Computed values

With SCAN, we obtain for TlGaBi2 in P4/mmm a formation energy of 0.16 eV per atom.
With PBE, we obtain for Pb2BiTaS6 in C2/m a formation energy of -0.53 eV per atom.
With r2SCAN+rVV10, we obtain for Sn3GeSe8 in P2/m (remark: doubtful: it includes the strain energy of another functional's geometry) a formation energy of -0.36 eV per atom.
With PBEsol, we obtain for cubic HfO2 in Fm-3m a formation energy of -3.62 eV per atom. When HfO2 (phase not stated) is measured, the formation enthalpy is -273.6 kcal/mol (298.15 K, combustion calorimetry).
With SevenNet-l3i5 (machine-learned potential), we obtain for BaBiO3 in Pm-3m a formation energy of -1.81 eV per atom.
Calculations on Rb2SeBr6 in Fm-3m with LDA (remark: doubtful: it includes the strain energy of another functional's geometry) yield a formation energy of -1.25 eV per atom.
Calculations on Bi8Se3Te in P3m1 with PET-MAD-S 1.6 (machine-learned potential) (remark: doubtful: it includes the strain energy of another functional's geometry) yield a formation energy of -0.19 eV per atom.
Calculations on LaPd2P2 in I4/mmm with r2SCAN (remark: doubtful: it includes the strain energy of another functional's geometry) yield a formation energy of -1.08 eV per atom.
With PBEsol, we obtain for an atomically thin sheet of BiSb3Te6 (remark: doubtful: it includes the strain energy of another functional's geometry) a formation energy of -0.09 eV per atom.
Calculations on Cs2PdI6 in I4/mmm with MACE-MPA-0 (machine-learned potential) yield a formation energy of -0.96 eV per atom.
With PBE+D3, we obtain for PbSnSb2 in R3m a formation energy of 0.12 eV per atom.
With PBE, we obtain for LaBi2ScO6 in R3 a formation energy of -2.31 eV per atom.
With PET-OMat-S (machine-learned potential), we obtain for an atomically thin sheet of WS2 a formation energy of -0.66 eV per atom.
With MACE-MPA-0 (machine-learned potential), we obtain for MgZn4O5 in I-4 a formation energy of -1.81 eV per atom.
Calculations on AlBNAs in Cm with PET-OMat-S (machine-learned potential) (remark: doubtful: it includes the strain energy of another functional's geometry) yield a formation energy of -0.30 eV per atom.
With MACE-MPA-0 (machine-learned potential), we obtain for InAl3PAs3 in Cm a formation energy of -0.44 eV per atom.